PBE gives Fe1 Ge2 Pd2 (space group Pmma, No. 51) a unit cell dimension a of 5.390 angstrom, a unit-cell edge length b of 3.930 angstrom and a unit-cell parameter c of 7.603 angstrom.
LDA gives α-tin selenide (space group Pnma, No. 62) (-2.4% isotropic strain within the (100) plane) (remark: without LO-TO splitting) a highest phonon wavenumber at q = 0 (without LO–TO splitting) of 175 cm⁻¹.
PBE gives Ta2O5 (tantalum pentoxide) (space group C2/m, No. 12) (+1% isotropic strain within the (100) plane) a unit cell dimension a of 8.672 angstrom, a unit-cell edge length b of 6.803 angstrom, a unit-cell parameter c of 6.007 angstrom, a crystal density of 5.572 g/cm^3, a mean nearest-neighbor separation of 1.893 angstrom and a shortest bond length from O to its first coordination sphere of 1.868 angstrom. Experimentally, unstrained Ta2O5 (phase not stated) has a density of 8.02 g/cm³.
PBE+D3(BJ) gives In8 S1 Se7 (space group Cm, No. 8) a cell volume per atom of 28.9 A^3/atom.
PBE gives Ga2 N3 Y1 (space group P3m1, No. 156) a minimum optical phonon frequency ω_min at the Γ point (imaginary modes negative) of 66.60 cm⁻¹, an average ε∞ of 7.231 and a mean long-wavelength refractive index of 2.689.
SevenNet-l3i5 (machine-learned potential) predicts that Co8 Nb3 Ta1 (space group R3m, No. 160) has a cell volume per atom of 12.8 A^3/atom.
HSE06 gives zinc blende cadmium sulfide (space group F-43m, No. 216) (-2% isotropic strain within the (001) plane) a calculated minimum direct band gap of 2.183 eV. Experimentally, unstrained CdS (sphalerite, F-43m) has a band gap of 2.4 eV.
PBE predicts that AgCu2In (space group F-43m) has a formation energy of 0.08 eV/atom.